Relaxed structures from a DFT study of Mg on C's site next to interstitial H in C (Fd-3m)

They can include metastable forms, forms that only their symmetry keeps from distorting, and reference structures, such as a clean host or a free molecule. Many lattices were held, and may come from another functional. Learned potentials proposed many of the starting structures, and made any amorphous part.

A supercell with the defect (215 C, 1 H and 1 Mg atoms, net moment 1 μB), relaxed in r2SCAN:
217
Lattice="0 0 10.6793 0 -10.6793 0 10.6793 0 0" pbc="T T T"
C 0.58 -3.25 0.232
C 9.261 -1.252 0.333
C 0.443 -10.224 0.441
C 4.01 -10.231 0.444
C 7.561 -10.231 0.448
C 2.23 -8.45 0.443
C 5.787 -8.457 0.445
C 9.344 -8.454 0.444
C 0.446 -6.68 0.439
C 4.016 -6.685 0.443
C 7.561 -6.68 0.444
C 2.261 -4.931 0.432
C 5.781 -4.9 0.443
C 9.345 -4.898 0.438
C 4.01 -3.116 0.439
C 7.554 -3.112 0.441
C 2.228 -1.336 0.438
C 5.784 -1.334 0.444
H 9.971 -1.961 0.614
C 3.134 -9.325 1.335
C 6.674 -9.344 1.334
C 10.236 -9.34 1.335
C 1.336 -7.563 1.333
C 4.9 -7.57 1.334
C 8.452 -7.568 1.334
C 3.133 -5.803 1.328
C 6.655 -5.804 1.335
C 10.227 -5.792 1.328
C 1.38 -4.05 1.266
C 4.894 -4.006 1.333
C 8.411 -4.032 1.338
C 3.123 -2.218 1.328
C 6.67 -2.226 1.335
C 1.362 -0.401 1.338
C 4.898 -0.442 1.334
C 8.457 -0.448 1.336
Mg 10.666 -2.656 1.835
C 2.261 -10.194 2.224
C 5.787 -10.233 2.226
C 9.351 -10.229 2.229
C 7.564 -8.457 2.226
C 0.447 -8.449 2.226
C 4.015 -8.447 2.225
C 2.228 -6.676 2.221
C 5.777 -6.685 2.225
C 9.339 -6.681 2.225
C 0.434 -4.915 2.214
C 4.006 -4.898 2.221
C 7.524 -4.931 2.224
C 2.245 -3.104 2.214
C 5.779 -3.117 2.226
C 4.011 -1.329 2.225
C 7.559 -1.342 2.229
C 9.084 -3.294 2.415
C 0.625 -1.075 2.415
C 1.342 -9.325 3.123
C 4.9 -9.34 3.117
C 8.455 -9.344 3.117
C 3.118 -7.56 3.116
C 6.671 -7.57 3.117
C 10.233 -7.564 3.116
C 1.332 -5.784 3.113
C 4.89 -5.787 3.116
C 8.439 -5.803 3.121
C 3.114 -4.002 3.113
C 6.655 -4.012 3.123
C 4.894 -2.223 3.116
C 3.134 -0.429 3.121
C 6.674 -0.446 3.116
C 10.167 -4.063 3.174
C 1.393 -2.158 3.174
C 8.401 -2.239 3.158
C 10.249 -0.392 3.158
C 4.014 -10.226 4.009
C 7.565 -10.235 4.006
C 5.785 -8.455 4.006
C 9.344 -8.451 4.01
C 2.23 -8.445 4.009
C 0.443 -6.677 4.008
C 4.003 -6.673 4.005
C 7.556 -6.684 4.009
C 2.22 -4.89 4
C 5.775 -4.9 4.009
C 0.435 -3.105 4.034
C 4.007 -3.112 4.008
C 5.781 -1.334 4.01
C 9.341 -1.331 4.018
C 0.445 -10.189 4.051
C 9.325 -4.939 4.051
C 7.519 -3.115 4.051
C 2.269 -1.316 4.051
C 3.118 -9.339 4.898
C 6.675 -9.344 4.896
C 10.236 -9.322 4.918
C 1.336 -7.56 4.898
C 4.894 -7.564 4.896
C 8.45 -7.568 4.899
C 3.113 -5.782 4.893
C 6.669 -5.788 4.898
C 10.228 -5.805 4.916
C 1.334 -4.004 4.897
C 4.89 -4.006 4.898
C 8.437 -4.012 4.917
C 3.135 -2.219 4.916
C 6.652 -2.226 4.918
C 10.227 -2.218 4.909
C 1.342 -0.428 4.917
C 4.898 -0.441 4.899
C 8.452 -0.442 4.901
C 2.231 -10.225 5.795
C 5.786 -10.233 5.786
C 9.343 -10.228 5.791
C 4.006 -8.452 5.786
C 7.563 -8.456 5.786
C 0.445 -8.444 5.795
C 2.225 -6.672 5.783
C 5.782 -6.676 5.786
C 9.342 -6.686 5.795
C 0.442 -4.899 5.788
C 4.002 -4.895 5.783
C 7.555 -4.901 5.795
C 2.229 -3.112 5.788
C 5.774 -3.115 5.795
C 9.337 -3.117 5.794
C 0.447 -1.328 5.794
C 4.016 -1.332 5.795
C 7.558 -1.334 5.791
C 1.338 -9.338 6.679
C 4.896 -9.343 6.676
C 8.452 -9.342 6.676
C 3.116 -7.563 6.674
C 6.673 -7.566 6.676
C 10.234 -7.566 6.678
C 1.336 -5.787 6.672
C 4.893 -5.786 6.674
C 8.45 -5.79 6.678
C 3.117 -4.006 6.672
C 6.668 -4.008 6.679
C 10.232 -4.007 6.675
C 1.337 -2.223 6.675
C 4.897 -2.225 6.678
C 8.449 -2.224 6.677
C 3.12 -0.44 6.678
C 6.672 -0.442 6.676
C 10.234 -0.44 6.677
C 0.447 -10.229 7.562
C 4.008 -10.233 7.567
C 7.562 -10.232 7.562
C 2.228 -8.454 7.566
C 5.785 -8.455 7.565
C 9.345 -8.451 7.562
C 0.444 -6.684 7.555
C 4.006 -6.676 7.563
C 7.563 -6.677 7.567
C 2.228 -4.898 7.557
C 5.784 -4.897 7.566
C 9.343 -4.902 7.56
C 0.447 -3.117 7.559
C 4.014 -3.114 7.555
C 7.559 -3.117 7.562
C 2.232 -1.333 7.56
C 5.781 -1.335 7.562
C 9.342 -1.333 7.561
C 10.234 -9.333 8.443
C 10.237 -5.805 8.434
C 1.341 -4.011 8.437
C 8.453 -4.007 8.449
C 3.135 -2.227 8.434
C 6.663 -2.224 8.443
C 10.234 -2.224 8.446
C 1.337 -0.443 8.449
C 8.45 -0.44 8.445
C 3.117 -9.344 8.455
C 6.674 -9.344 8.455
C 1.338 -7.567 8.45
C 4.896 -7.565 8.454
C 8.453 -7.567 8.455
C 3.117 -5.787 8.45
C 6.674 -5.787 8.455
C 4.897 -4.007 8.45
C 4.897 -0.443 8.455
C 2.226 -10.234 9.343
C 5.785 -10.233 9.344
C 9.347 -10.212 9.32
C 0.447 -8.452 9.34
C 4.007 -8.456 9.344
C 7.563 -8.455 9.344
C 2.229 -6.681 9.338
C 5.786 -6.677 9.344
C 9.344 -6.679 9.34
C 0.439 -4.93 9.303
C 4.011 -4.899 9.338
C 7.564 -4.896 9.343
C 2.261 -3.109 9.303
C 5.782 -3.117 9.34
C 9.344 -3.117 9.329
C 0.447 -1.334 9.329
C 4.01 -1.335 9.34
C 7.542 -1.338 9.32
C 1.336 -9.34 10.232
C 4.898 -9.345 10.233
C 8.454 -9.341 10.231
C 3.119 -7.567 10.231
C 6.675 -7.568 10.233
C 10.234 -7.566 10.231
C 1.339 -5.8 10.22
C 4.897 -5.789 10.231
C 8.453 -5.787 10.233
C 3.13 -4.009 10.22
C 6.671 -4.006 10.232
C 10.253 -4.039 10.182
C 1.369 -2.244 10.182
C 4.896 -2.225 10.231
C 8.421 -2.214 10.194
C 3.117 -0.444 10.233
C 6.671 -0.445 10.231
C 10.223 -0.411 10.194

A supercell with the defect (95 C, 1 H and 1 Mg atoms, net moment 1 μB), relaxed in r2SCAN:
97
Lattice="-7.1196 3.5598 3.5598 -7.1196 -5.3397 1.7799 0 1.7799 8.8994" pbc="T T T"
C -2.229 -0.441 1.335
C -4.002 -2.203 1.35
C -6.675 -4.894 2.218
C -4.894 -3.111 2.224
C -3.121 -1.327 2.235
C -1.345 0.449 2.215
C -4.897 0.414 2.252
C -7.574 -4.001 3.098
C -5.782 -2.228 3.11
C -4.005 -0.46 3.126
C -7.54 -0.429 3.117
C -5.779 1.334 3.121
C -2.224 1.337 3.104
C -10.242 -3.102 4.015
C -6.695 -3.115 3.98
C -8.412 -1.315 4.041
C -4.886 -1.342 4.008
C -3.116 0.436 3.995
C -6.663 0.451 4.01
C -8.458 2.233 4.014
C -4.894 2.224 4
C -11.123 -2.216 4.893
C -7.545 -2.216 4.902
C -9.336 -0.427 4.907
C -5.772 -0.444 4.893
C -2.221 -0.448 4.889
C -7.562 1.34 4.896
C -4 1.319 4.872
C -5.783 3.117 4.887
C -3.114 2.189 5.74
C -8.451 -3.114 5.773
C -10.231 -1.33 5.781
C -6.672 -1.313 5.784
C -4.89 0.444 5.779
C -1.33 0.439 5.776
C -8.453 0.457 5.789
C -6.676 2.229 5.783
C -7.565 -4.004 6.666
C -9.334 -2.229 6.653
C -5.805 -2.193 6.662
C -11.122 -0.444 6.668
C -7.547 -0.433 6.654
C -3.998 -0.442 6.671
C -9.346 1.339 6.674
C -5.781 1.336 6.669
C -2.216 1.319 6.657
C -7.571 3.115 6.668
C -12.02 -1.333 7.549
C -8.412 -1.335 7.52
C -6.671 -3.116 7.555
C -4.89 -1.325 7.561
C -10.234 0.436 7.559
C -6.674 0.446 7.559
C -3.111 0.445 7.559
C -8.462 2.221 7.562
C -4.901 2.221 7.559
C -6.689 4.002 7.556
C -11.125 -2.256 8.403
C -7.543 -2.23 8.436
C -9.311 -0.464 8.402
C -12.941 -0.436 8.414
C -5.778 -0.441 8.448
C -4.007 1.331 8.443
C -11.117 1.321 8.463
C -7.58 1.317 8.451
C -5.83 3.08 8.463
C -10.047 -1.534 9.069
C -8.411 -3.157 9.325
C -6.665 -1.337 9.334
C -8.456 0.437 9.339
C -4.897 0.447 9.344
C -12.116 0.514 9.265
C -10.229 2.227 9.35
C -6.706 2.194 9.334
C -3.125 2.208 9.33
C -5.09 3.87 9.463
H -11.89 -0.224 9.984
C -9.292 -2.284 10.164
C -5.777 -2.223 10.228
C -7.553 -0.443 10.222
C -5.788 1.326 10.231
C -7.546 3.13 10.236
C -9.301 1.388 10.251
C -4.059 3.077 10.265
Mg -10.619 -0.848 10.629
C -8.437 -1.326 11.104
C -6.669 0.445 11.123
C -8.412 2.269 11.123
C -6.684 4.013 11.15
C -10.052 0.709 11.3
C -12.932 -0.457 12.037
C -11.109 1.387 12.042
C -9.335 3.133 12.021
C -7.556 4.879 12.024
C -9.288 -0.375 12.064
C -12.011 0.449 12.899
C -10.237 2.27 12.94

A supercell with the defect (215 C, 1 H and 1 Mg atoms, net moment 1 μB), relaxed in PBEsol:
217
Lattice="0 0 10.6793 0 -10.6793 0 10.6793 0 0" pbc="T T T"
C 0.576 -3.246 0.247
C 9.274 -1.264 0.33
C 0.445 -10.223 0.44
C 4.012 -10.23 0.444
C 7.567 -10.237 0.449
C 5.789 -8.459 0.446
C 9.345 -8.454 0.445
C 2.231 -8.449 0.443
C 0.446 -6.678 0.441
C 4.014 -6.684 0.444
C 7.56 -6.681 0.444
C 2.255 -4.925 0.438
C 5.779 -4.901 0.444
C 9.344 -4.9 0.439
C 4.008 -3.116 0.441
C 7.553 -3.115 0.44
H 10.041 -2.031 0.442
C 2.23 -1.334 0.439
C 5.785 -1.335 0.445
C 3.137 -9.322 1.335
C 6.677 -9.347 1.336
C 10.237 -9.34 1.336
C 1.337 -7.562 1.334
C 4.9 -7.57 1.335
C 8.452 -7.568 1.335
C 3.13 -5.8 1.33
C 6.652 -5.807 1.335
C 10.227 -5.79 1.33
C 1.366 -4.036 1.284
C 4.893 -4.006 1.334
C 8.405 -4.04 1.335
C 3.121 -2.218 1.33
C 6.67 -2.228 1.336
C 8.467 -0.458 1.34
C 1.37 -0.396 1.336
C 4.899 -0.443 1.335
Mg 10.557 -2.547 1.798
C 2.266 -10.19 2.224
C 5.788 -10.235 2.227
C 9.355 -10.231 2.231
C 7.565 -8.458 2.227
C 0.448 -8.449 2.227
C 4.016 -8.445 2.226
C 2.227 -6.675 2.223
C 5.776 -6.686 2.226
C 9.339 -6.681 2.226
C 0.433 -4.907 2.216
C 4.005 -4.897 2.223
C 7.52 -4.936 2.224
C 2.237 -3.103 2.216
C 5.779 -3.118 2.227
C 4.011 -1.33 2.226
C 7.561 -1.345 2.231
C 9.068 -3.324 2.431
C 0.654 -1.059 2.431
C 1.344 -9.324 3.124
C 4.901 -9.341 3.117
C 8.456 -9.345 3.117
C 3.118 -7.559 3.117
C 6.671 -7.571 3.117
C 10.233 -7.564 3.117
C 1.331 -5.782 3.114
C 4.89 -5.788 3.117
C 8.44 -5.804 3.121
C 3.112 -4.001 3.114
C 6.654 -4.013 3.124
C 4.894 -2.224 3.117
C 3.134 -0.43 3.121
C 6.675 -0.447 3.117
C 10.176 -4.06 3.167
C 1.39 -2.167 3.167
C 8.399 -2.244 3.162
C 10.253 -0.389 3.162
C 4.015 -10.226 4.01
C 7.566 -10.236 4.006
C 5.786 -8.456 4.007
C 9.344 -8.451 4.011
C 2.231 -8.444 4.01
C 0.443 -6.676 4.009
C 4.003 -6.673 4.006
C 7.556 -6.685 4.01
C 2.221 -4.89 4.001
C 5.774 -4.901 4.01
C 0.435 -3.105 4.026
C 4.006 -3.113 4.009
C 5.782 -1.335 4.011
C 9.343 -1.333 4.018
C 0.447 -10.187 4.054
C 9.328 -4.939 4.052
C 7.517 -3.117 4.054
C 2.269 -1.318 4.052
C 3.119 -9.339 4.898
C 6.675 -9.345 4.897
C 10.236 -9.32 4.92
C 1.337 -7.559 4.899
C 4.894 -7.564 4.896
C 8.451 -7.568 4.899
C 3.112 -5.782 4.894
C 6.669 -5.789 4.898
C 10.229 -5.805 4.917
C 1.333 -4.003 4.895
C 4.889 -4.007 4.899
C 8.438 -4.013 4.918
C 3.136 -2.22 4.917
C 6.65 -2.226 4.92
C 10.229 -2.219 4.908
C 1.343 -0.429 4.918
C 4.898 -0.441 4.899
C 8.452 -0.443 4.901
C 2.233 -10.225 5.796
C 5.787 -10.233 5.787
C 9.344 -10.228 5.792
C 4.007 -8.452 5.787
C 7.563 -8.456 5.787
C 0.446 -8.442 5.797
C 2.226 -6.672 5.784
C 5.782 -6.677 5.787
C 9.342 -6.686 5.796
C 0.442 -4.898 5.788
C 4.002 -4.895 5.784
C 7.555 -4.903 5.796
C 2.228 -3.112 5.788
C 5.772 -3.116 5.797
C 9.338 -3.117 5.794
C 0.447 -1.329 5.794
C 4.016 -1.332 5.796
C 7.559 -1.334 5.791
C 1.339 -9.337 6.679
C 4.896 -9.343 6.677
C 8.452 -9.342 6.677
C 3.116 -7.563 6.675
C 6.673 -7.566 6.677
C 10.234 -7.566 6.679
C 1.336 -5.786 6.673
C 4.893 -5.786 6.675
C 8.45 -5.791 6.679
C 3.116 -4.006 6.673
C 6.667 -4.009 6.679
C 10.233 -4.007 6.676
C 1.337 -2.223 6.676
C 4.896 -2.225 6.679
C 8.45 -2.225 6.677
C 3.121 -0.44 6.679
C 6.673 -0.442 6.677
C 10.234 -0.44 6.677
C 0.448 -10.228 7.562
C 4.008 -10.232 7.568
C 7.562 -10.232 7.563
C 2.228 -8.453 7.567
C 5.785 -8.455 7.566
C 9.345 -8.451 7.562
C 0.445 -6.682 7.557
C 4.006 -6.675 7.565
C 7.562 -6.678 7.568
C 2.228 -4.897 7.558
C 5.783 -4.898 7.567
C 9.342 -4.902 7.561
C 0.447 -3.117 7.56
C 4.013 -3.114 7.557
C 7.559 -3.118 7.562
C 2.232 -1.333 7.561
C 5.781 -1.335 7.562
C 9.342 -1.333 7.561
C 10.234 -9.331 8.442
C 10.236 -5.804 8.435
C 1.341 -4.01 8.44
C 8.451 -4.009 8.448
C 3.135 -2.227 8.435
C 6.662 -2.225 8.442
C 10.234 -2.224 8.446
C 1.339 -0.442 8.448
C 8.45 -0.44 8.445
C 3.118 -9.343 8.456
C 6.675 -9.345 8.456
C 1.338 -7.565 8.452
C 4.896 -7.565 8.455
C 8.453 -7.567 8.456
C 3.116 -5.786 8.452
C 6.673 -5.788 8.456
C 4.895 -4.008 8.452
C 4.897 -0.443 8.456
C 2.227 -10.233 9.344
C 5.786 -10.233 9.345
C 9.347 -10.21 9.318
C 0.447 -8.451 9.34
C 4.008 -8.456 9.345
C 7.564 -8.456 9.345
C 2.229 -6.679 9.34
C 5.786 -6.678 9.345
C 9.344 -6.68 9.341
C 0.44 -4.929 9.306
C 4.009 -4.899 9.34
C 7.563 -4.897 9.344
C 2.259 -3.11 9.306
C 5.781 -3.117 9.34
C 9.341 -3.119 9.327
C 0.45 -1.331 9.327
C 4.01 -1.334 9.341
C 7.54 -1.338 9.318
C 1.338 -9.339 10.232
C 4.899 -9.345 10.234
C 8.456 -9.343 10.232
C 3.119 -7.565 10.232
C 6.675 -7.569 10.234
C 10.234 -7.566 10.233
C 1.338 -5.796 10.224
C 4.896 -5.789 10.232
C 8.452 -5.789 10.233
C 3.126 -4.008 10.224
C 6.669 -4.008 10.232
C 10.25 -4.04 10.184
C 1.371 -2.24 10.184
C 4.896 -2.225 10.233
C 8.416 -2.216 10.19
C 3.119 -0.443 10.233
C 6.673 -0.446 10.232
C 10.226 -0.406 10.19

A supercell with the defect (215 C, 1 H and 1 Mg atoms, net moment 1 μB), relaxed in RPBE:
217
Lattice="0 0 10.6793 0 -10.6793 0 10.6793 0 0" pbc="T T T"
C 0.577 -3.247 0.243
C 9.271 -1.261 0.33
C 0.444 -10.223 0.44
C 4.011 -10.23 0.444
C 7.566 -10.236 0.449
C 5.789 -8.458 0.445
C 9.345 -8.454 0.444
C 2.231 -8.449 0.443
C 0.446 -6.678 0.44
C 4.015 -6.685 0.444
C 7.561 -6.681 0.444
C 2.257 -4.927 0.436
C 5.779 -4.9 0.443
C 9.344 -4.899 0.439
C 4.009 -3.116 0.44
C 7.553 -3.114 0.44
C 2.229 -1.335 0.439
C 5.784 -1.335 0.444
H 10.017 -2.008 0.492
C 3.136 -9.323 1.334
C 6.677 -9.347 1.335
C 10.237 -9.34 1.336
C 1.336 -7.563 1.334
C 4.9 -7.57 1.334
C 8.452 -7.568 1.335
C 3.131 -5.801 1.33
C 6.653 -5.806 1.334
C 10.227 -5.791 1.329
C 1.37 -4.04 1.279
C 4.893 -4.006 1.334
C 8.407 -4.038 1.335
C 3.121 -2.218 1.329
C 6.67 -2.227 1.336
C 8.466 -0.456 1.34
C 1.368 -0.397 1.336
C 4.898 -0.443 1.335
Mg 10.587 -2.577 1.808
C 2.264 -10.191 2.224
C 5.788 -10.235 2.226
C 9.354 -10.23 2.23
C 7.565 -8.458 2.226
C 0.448 -8.449 2.227
C 4.016 -8.446 2.226
C 2.228 -6.675 2.223
C 5.776 -6.686 2.226
C 9.339 -6.681 2.226
C 0.434 -4.909 2.216
C 4.005 -4.897 2.223
C 7.521 -4.934 2.224
C 2.239 -3.103 2.216
C 5.779 -3.118 2.227
C 4.011 -1.33 2.226
C 7.561 -1.344 2.23
C 9.072 -3.316 2.427
C 0.646 -1.062 2.427
C 1.343 -9.324 3.124
C 4.901 -9.341 3.117
C 8.456 -9.345 3.117
C 3.118 -7.56 3.117
C 6.671 -7.57 3.117
C 10.233 -7.564 3.117
C 1.331 -5.783 3.113
C 4.89 -5.788 3.117
C 8.439 -5.804 3.121
C 3.113 -4.001 3.113
C 6.655 -4.013 3.124
C 4.894 -2.224 3.117
C 3.134 -0.43 3.121
C 6.675 -0.447 3.117
C 10.175 -4.062 3.169
C 1.392 -2.165 3.169
C 8.4 -2.242 3.161
C 10.251 -0.39 3.161
C 4.015 -10.226 4.01
C 7.565 -10.235 4.006
C 5.786 -8.456 4.007
C 9.344 -8.451 4.011
C 2.231 -8.444 4.01
C 0.443 -6.676 4.008
C 4.003 -6.673 4.006
C 7.556 -6.685 4.01
C 2.221 -4.89 4.001
C 5.774 -4.9 4.01
C 0.436 -3.105 4.028
C 4.006 -3.113 4.008
C 5.781 -1.335 4.011
C 9.342 -1.333 4.018
C 0.447 -10.187 4.053
C 9.327 -4.939 4.052
C 7.518 -3.117 4.053
C 2.269 -1.317 4.052
C 3.119 -9.339 4.898
C 6.675 -9.345 4.897
C 10.236 -9.32 4.92
C 1.337 -7.559 4.898
C 4.894 -7.564 4.896
C 8.45 -7.568 4.899
C 3.113 -5.782 4.894
C 6.669 -5.789 4.898
C 10.229 -5.805 4.917
C 1.334 -4.003 4.896
C 4.89 -4.007 4.898
C 8.438 -4.013 4.918
C 3.135 -2.22 4.917
C 6.651 -2.226 4.92
C 10.228 -2.219 4.908
C 1.343 -0.428 4.918
C 4.898 -0.441 4.899
C 8.452 -0.443 4.901
C 2.232 -10.225 5.796
C 5.786 -10.233 5.787
C 9.344 -10.228 5.791
C 4.007 -8.452 5.787
C 7.563 -8.456 5.787
C 0.446 -8.443 5.796
C 2.226 -6.672 5.784
C 5.782 -6.677 5.787
C 9.342 -6.686 5.796
C 0.442 -4.898 5.788
C 4.002 -4.895 5.784
C 7.555 -4.902 5.796
C 2.228 -3.112 5.788
C 5.773 -3.116 5.796
C 9.338 -3.117 5.793
C 0.447 -1.329 5.793
C 4.016 -1.332 5.796
C 7.559 -1.334 5.791
C 1.339 -9.337 6.679
C 4.896 -9.343 6.676
C 8.452 -9.342 6.677
C 3.116 -7.563 6.675
C 6.673 -7.566 6.676
C 10.234 -7.566 6.679
C 1.337 -5.786 6.672
C 4.893 -5.786 6.675
C 8.45 -5.791 6.679
C 3.116 -4.006 6.672
C 6.667 -4.009 6.679
C 10.233 -4.007 6.676
C 1.337 -2.223 6.676
C 4.896 -2.225 6.679
C 8.45 -2.224 6.677
C 3.121 -0.44 6.679
C 6.672 -0.442 6.677
C 10.234 -0.44 6.677
C 0.448 -10.229 7.562
C 4.008 -10.232 7.568
C 7.562 -10.232 7.562
C 2.228 -8.453 7.566
C 5.785 -8.455 7.566
C 9.345 -8.451 7.562
C 0.445 -6.683 7.556
C 4.006 -6.675 7.564
C 7.562 -6.678 7.568
C 2.228 -4.898 7.558
C 5.783 -4.898 7.566
C 9.342 -4.902 7.561
C 0.447 -3.117 7.56
C 4.013 -3.114 7.556
C 7.559 -3.118 7.562
C 2.232 -1.333 7.561
C 5.781 -1.335 7.562
C 9.342 -1.333 7.561
C 10.234 -9.332 8.442
C 10.236 -5.805 8.435
C 1.341 -4.011 8.439
C 8.452 -4.008 8.448
C 3.135 -2.227 8.435
C 6.662 -2.225 8.442
C 10.234 -2.224 8.446
C 1.339 -0.442 8.448
C 8.45 -0.44 8.445
C 3.118 -9.343 8.456
C 6.675 -9.344 8.455
C 1.338 -7.565 8.451
C 4.896 -7.565 8.454
C 8.453 -7.567 8.455
C 3.116 -5.786 8.451
C 6.673 -5.788 8.456
C 4.895 -4.008 8.451
C 4.897 -0.443 8.455
C 2.227 -10.233 9.343
C 5.786 -10.233 9.345
C 9.347 -10.21 9.318
C 0.447 -8.451 9.34
C 4.008 -8.456 9.344
C 7.563 -8.456 9.345
C 2.229 -6.68 9.339
C 5.786 -6.678 9.344
C 9.344 -6.68 9.34
C 0.44 -4.929 9.306
C 4.01 -4.899 9.339
C 7.563 -4.897 9.343
C 2.259 -3.109 9.306
C 5.781 -3.117 9.34
C 9.341 -3.119 9.328
C 0.449 -1.332 9.328
C 4.01 -1.334 9.34
C 7.541 -1.337 9.318
C 1.337 -9.339 10.232
C 4.899 -9.345 10.233
C 8.456 -9.342 10.232
C 3.119 -7.566 10.231
C 6.675 -7.568 10.233
C 10.234 -7.566 10.232
C 1.338 -5.797 10.223
C 4.896 -5.789 10.231
C 8.453 -5.788 10.233
C 3.127 -4.008 10.223
C 6.669 -4.007 10.232
C 10.25 -4.04 10.184
C 1.37 -2.241 10.184
C 4.896 -2.225 10.232
C 8.417 -2.216 10.191
C 3.118 -0.443 10.233
C 6.673 -0.446 10.232
C 10.225 -0.407 10.19
